DFT results

| Compound | Symmetry | Theory | Result |
|---|---|---|---|
| InPd2Y2 | No. 65 | r2SCAN meta-GGA | resistivity–mean free path product along the worst axis 29.6 ×10⁻¹⁶ Ω m² |
| Bi2NiO8Rh | No. 10 | r2SCAN+U | resistivity–mean free path product along the worst axis 529 ×10⁻¹⁶ Ω m² |
| Mo4RhZr9 | No. 194 | r2SCAN meta-GGA | resistivity–mean free path product along the worst axis 25.8 ×10⁻¹⁶ Ω m² |
| Ca2Cu6Sb5 | No. 139 | r2SCAN meta-GGA | resistivity–mean free path product along the worst axis 40.0 ×10⁻¹⁶ Ω m² |
| Sb2SrZn | No. 139 | r2SCAN+rVV10 | resistivity–mean free path product along the worst axis 343 ×10⁻¹⁶ Ω m² |
| Ga4LaTi2 | No. 139 | r2SCAN meta-GGA | resistivity–mean free path product along the worst axis 26.4 ×10⁻¹⁶ Ω m² |
| In8MgPd6 | No. 148 | r2SCAN meta-GGA | resistivity–mean free path product along the worst axis 18.4 ×10⁻¹⁶ Ω m² |
| CaGa2Mg3 | No. 12 | r2SCAN meta-GGA | resistivity–mean free path product along the worst axis 27.6 ×10⁻¹⁶ Ω m² |
| As4La2MnPd3 | No. 115 | r2SCAN meta-GGA | resistivity–mean free path product along the worst axis 58.2 ×10⁻¹⁶ Ω m² |
| Au6GaSb2 | No. 12 | r2SCAN meta-GGA | resistivity–mean free path product along the worst axis 20.2 ×10⁻¹⁶ Ω m² |
| Pt3ScZn2 | No. 123 | r2SCAN meta-GGA | resistivity–mean free path product along the worst axis 16.5 ×10⁻¹⁶ Ω m² |
| AlLaPt2 | No. 194 | r2SCAN meta-GGA | resistivity–mean free path product along the worst axis 18.0 ×10⁻¹⁶ Ω m² |
| Mg14SnZr | No. 38 | r2SCAN meta-GGA | resistivity–mean free path product along the worst axis 23.3 ×10⁻¹⁶ Ω m² |
| CoLa2NiSi4 | No. 38 | r2SCAN meta-GGA | resistivity–mean free path product along the worst axis 47.4 ×10⁻¹⁶ Ω m² |
| AlPtSc | No. 62 | r2SCAN meta-GGA | resistivity–mean free path product along the worst axis 29.3 ×10⁻¹⁶ Ω m² |
| Au9Bi2La | No. 166 | r2SCAN meta-GGA | resistivity–mean free path product along the worst axis 30.2 ×10⁻¹⁶ Ω m² |
| Rb2LaPaSe4 | P2/m | r2SCAN+rVV10 | resistivity–mean free path product along the worst axis 660 ×10⁻¹⁶ Ω m² |
| Ag5CuMg6 | No. 65 | r2SCAN meta-GGA | resistivity–mean free path product along the worst axis 10.7 ×10⁻¹⁶ Ω m² |
| HfPt2Zn | No. 59 | r2SCAN meta-GGA | resistivity–mean free path product along the worst axis 23.1 ×10⁻¹⁶ Ω m² |
| La6RuSn2 | No. 189 | r2SCAN meta-GGA | resistivity–mean free path product along the worst axis 32.0 ×10⁻¹⁶ Ω m²; charge-current spin polarization P_j 11 % |
| Ni2Sc5Si | No. 140 | r2SCAN meta-GGA | resistivity–mean free path product along the worst axis 25.7 ×10⁻¹⁶ Ω m² |
| AuGd | No. 63 | r2SCAN meta-GGA | resistivity–mean free path product along the worst axis 20.6 ×10⁻¹⁶ Ω m² |
| Al3La2Zn2 | No. 12 | r2SCAN meta-GGA | resistivity–mean free path product along the worst axis 24.1 ×10⁻¹⁶ Ω m² |
| InPd2Pt8 | No. 12 | r2SCAN meta-GGA | resistivity–mean free path product along the worst axis 14.1 ×10⁻¹⁶ Ω m² |